Computed values

crystal	symmetry	system	method	remark	result	measured
LiGa3	Pm-3m, no. 221	-	BLYP	-	volume per atom 19 Å³/atom	-
YRe2SiC	Cmcm, no. 63	pressure: 8 GPa	PBE	-	longest center-to-vertex distance in the Y coordination polyhedron 2.687 angstrom; relative volume change -3.495 %	-
Hf2VTaSi4	Pmmm, no. 47	-	rev-vdW-DF2	-	volume per atom 16 Å³/atom	-
In2Ga2P3Bi	Cm	-	PET-OMat-S (machine-learned potential)	-	bulk modulus K 52 GPa	-
ordered PbS0.5Se0.5	Pmn2_1, no. 31	-	rev-vdW-DF2	-	theoretical density 7.805 g/cm3; mean nearest-neighbour distance 2.987 angstrom; a-axis length 4.288 angstrom; unit cell dimension b 12.15 angstrom; length of lattice vector c 4.290 angstrom; mean distance d_avg of the 3 nearest atoms from the Pb site 3.006 angstrom	-
YTaO4	P2_1, no. 4	-2% biaxial strain parallel to (001)	HSE06@PBE	-	computed E_g 5.2 eV	unstrained YTaO4 (phase not stated): optical gap = 5.2 eV (luminescence excitation spectrum)
ordered Sn0.1Si0.9	I-4, no. 82	-	PET-OMat-S (machine-learned potential)	without LO-TO splitting	highest phonon wavenumber at q = 0 (without LO–TO splitting) 492 cm⁻¹	-
ordered W0.75Mo0.25SSe	P3m1, no. 156	-	PBE+D3(BJ)	-	computed direct band gap 0.982 eV	-
GeGa4Te7	P-3m1, no. 164	-	HSEsol	-	computed E_g 0.0 eV	-
ordered Hf0.5Zr0.25Ti0.25O2	C222, no. 21	+1.5% biaxial strain parallel to (001)	PBEsol	-	electron effective mass 0.90 mₑ	-
CrN	I4/mmm, no. 139	-	BLYP	-	net magnetization 0.0 μB per atom	-
LaYO3	P3m1, no. 156	-	PBE	without LO-TO splitting	highest phonon wavenumber at q = 0 (without LO–TO splitting) 479 cm⁻¹	-